Within r2SCAN+D4, Mg2C3 (C2/m) is found to have a volume of 11 Å³/atom. Within HSE06, AgMgBi (F-43m) (at 3 GPa) is found to have a volume of 24 Å³/atom.